First-principles data

Formula, Theory, Remark, Result
metathesis reaction PtF6 + Ga(CH3)3 → Pt(CH3)F5 + Ga(CH3)2F in the gas phase, ωB97X-D3(BJ), -, R_Pt–F (reacting bond in reactant 1) 1.82 Å; Mayer bond order in reactant 1 of the Pt–F bond involved in the reaction 0.93; Hirshfeld charge q_Pt in reactant 1 1.05 e; Ga–C interatomic distance for the bond undergoing reaction in the second reactant 1.97 Å; Mayer bond order of the second reactant's reacting gallium–carbon bond 1.03; net atomic charge of Ga in the second reactant from Hirshfeld analysis 0.52 e
metathesis reaction PtH3F3 + AlH3 → PtH4F2 + AlH2F in the gas phase, ωB97X-D3(BJ), "a species has a lower, rearranged form", R_Pt–F (reacting bond in reactant 1) 1.92 Å; Mayer bond order in reactant 1 of the Pt–F bond involved in the reaction 0.74; Hirshfeld charge q_Pt in reactant 1 0.66 e